Computed values

compound; space group; case; theory; remark; result
zinc blende indium monophosphide; F-43m, cubic; Na on the In site (Na(In)), M_tot = 0 μ_B at q = 0, M_tot = 1 μ_B at q = -1; HSE06; "the spin is unsure; one vibration describes it poorly; such values missed their lab check"; "effective phonon energy (charge 0, along the 0/-1 configuration coordinate) 30 meV; effective phonon energy (charge -1, along the 0/-1 configuration coordinate) 25 meV"
rutile titanium(IV) oxide; -; Co on the Ti site (Co(Ti)), M_tot = 2 μ_B at q = +1, M_tot = 1 μ_B at q = 0; HISS; "one charge is never the lowest (negative U); the same atoms are lower as another defect; a lower electronic state was found; depends on the cell's size; such values missed their lab check"; "effective phonon energy (charge +1, along the +1/0 configuration coordinate) 31 meV; relaxation energy (charge 0, from the geometry of charge +1) 1.51 eV; Huang Rhys factor (charge 0, from the geometry of charge +1) 47; effective phonon energy (charge 0, along the +1/0 configuration coordinate) 28 meV; emission width at 0 K (electron capture at charge +1) 0.51 eV"
α-germanium; -; complex formed by the Li interstitial and a single vacancy (Liᵢ–Vac(Ge)), M_tot = 1 μ_B at q = -2, M_tot = 0 μ_B at q = -3; HSE06; such values missed their lab check; "effective phonon energy (charge -2, along the -2/-3 configuration coordinate) 11 meV; relaxation energy (charge -3, from the geometry of charge -2) 0.25 eV; Huang Rhys factor (charge -3, from the geometry of charge -2) 17; effective phonon energy (charge -3, along the -2/-3 configuration coordinate) 14 meV"
cubic ceric oxide; -; Sc on the Ce site (Sc(Ce)), M_tot = 1 μ_B at q = 0, M_tot = 0 μ_B at q = -1; r²SCAN; such values missed their lab check; "effective phonon energy (charge 0, along the 0/-1 configuration coordinate) 27 meV; relaxation energy (charge -1, from the geometry of charge 0) 1.12 eV; Huang Rhys factor (charge -1, from the geometry of charge 0) 31; effective phonon energy (charge -1, along the 0/-1 configuration coordinate) 33 meV; emission width at 0 K (electron capture at charge 0) 0.52 eV"
monoclinic HfO2; P21/c; Ca on Hf's site next to a vacancy of O, on the O site with 3 Hf neighbours at a mean 2.08 Å, net spin 1 μB at charge +1 and 0 μB at charge 0; r²SCAN; "one charge is never the lowest (negative U); one charge would lose its carrier to a band; such values missed their lab check"; "effective phonon energy (charge +1, along the +1/0 configuration coordinate) 18 meV; relaxation energy (charge 0, from the geometry of charge +1) 0.94 eV; Huang Rhys factor (charge 0, from the geometry of charge +1) 25; effective phonon energy (charge 0, along the +1/0 configuration coordinate) 30 meV; emission width at 0 K (electron capture at charge +1) 0.55 eV"
monoclinic InGaZnO₄ (indium gallium zinc oxide); P2/m, monoclinic; complex formed by an In vacancy defect and Al on the Zn site (Vac(In)–Al(Zn)), ordered cation arrangement, at the In site with 6 O nearest neighbours, mean distance 2.19 Å, net magnetization 1 μB in charge state +1 and 2 μB in charge state 0, metastable structure in charge state +1; HSE06; "the same atoms are lower as another defect; may be a broken-symmetry spin state; one charge is never the lowest (negative U); the spin is unsure; such values missed their lab check"; "effective phonon energy (charge +1, along the +1/0 configuration coordinate) 26 meV; relaxation energy (charge 0, from the geometry of charge +1) 1.21 eV; Huang Rhys factor (charge 0, from the geometry of charge +1) 34; effective phonon energy (charge 0, along the +1/0 configuration coordinate) 31 meV"
cubic diindium trioxide; -; complex formed by the H interstitial and the F interstitial (Hᵢ–Fᵢ), M_tot = 1 μ_B at q = +1, M_tot = 0 μ_B at q = 0; HSE06; such values missed their lab check; "effective phonon energy (charge +1, along the +1/0 configuration coordinate) 22 meV; relaxation energy (charge 0, from the geometry of charge +1) 1.01 eV; Huang Rhys factor (charge 0, from the geometry of charge +1) 33; effective phonon energy (charge 0, along the +1/0 configuration coordinate) 27 meV; emission width at 0 K (electron capture at charge +1) 0.47 eV"
sphalerite zinc monoselenide; -; Zn vacancy defect (Vac(Zn)), overall spin moment 0 μB when the defect charge is 0, 1 μB when it is -1, metastable arrangement when it is -1; HISS; "one vibration describes it poorly; such values missed their lab check"; "effective phonon energy (charge 0, along the 0/-1 configuration coordinate) 28 meV; Huang Rhys factor (charge -1, from the geometry of charge 0) 100; effective phonon energy (charge -1, along the 0/-1 configuration coordinate) 21 meV"
alpha-aluminum(III) oxide; -; Mg on the Al site (Mg(Al)), M_tot = 1 μ_B at q = 0, M_tot = 0 μ_B at q = -1; HISS; such values missed their lab check; "effective phonon energy (charge 0, along the 0/-1 configuration coordinate) 59 meV; relaxation energy (charge -1, from the geometry of charge 0) 1.73 eV; Huang Rhys factor (charge -1, from the geometry of charge 0) 25; effective phonon energy (charge -1, along the 0/-1 configuration coordinate) 64 meV; emission width at 0 K (electron capture at charge 0) 0.83 eV"
cubic Y2O3; Ia-3; Ca on Y's site, on the Y site with 6 O neighbours at a mean 2.28 Å, net spin 1 μB at charge 0 and 0 μB at charge -1; DD-r2SCAN; "the same atoms are lower as another defect; such values missed their lab check"; "effective phonon energy (charge 0, along the 0/-1 configuration coordinate) 31 meV; relaxation energy (charge -1, from the geometry of charge 0) 1.41 eV; Huang Rhys factor (charge -1, from the geometry of charge 0) 35; effective phonon energy (charge -1, along the 0/-1 configuration coordinate) 36 meV; emission width at 0 K (electron capture at charge 0) 0.57 eV"
hexagonal La2O3; P-3m1; Fe on La's site, net spin 6 μB at charge +3 and 7 μB at charge +2, in a metastable form at charge +3; r²SCAN; "the same atoms are lower as another defect; may be a broken-symmetry spin state; the spin is unsure; a lower electronic state was found; such values missed their lab check"; "effective phonon energy (charge +3, along the +3/+2 configuration coordinate) 31 meV; relaxation energy (charge +2, from the geometry of charge +3) 1.14 eV; Huang Rhys factor (charge +2, from the geometry of charge +3) 30; effective phonon energy (charge +2, along the +3/+2 configuration coordinate) 33 meV; emission width at 0 K (electron capture at charge +3) 0.53 eV"
ordered Hf₀.₅Zr₀.₅O₂; Pc, monoclinic; complex formed by an O vacancy defect and Mg on the Hf site (Vac(O)–Mg(Hf)), 2Hf+1Zr-coordinated O site (mean 2.11 Å), net spin polarization 1 μB in the +1 charge state and 0 μB in the 0 charge state; r²SCAN; "one charge is never the lowest (negative U); such values missed their lab check"; "effective phonon energy (charge +1, along the +1/0 configuration coordinate) 29 meV; relaxation energy (charge 0, from the geometry of charge +1) 1.18 eV; Huang Rhys factor (charge 0, from the geometry of charge +1) 28; effective phonon energy (charge 0, along the +1/0 configuration coordinate) 36 meV; emission width at 0 K (electron capture at charge +1) 0.57 eV"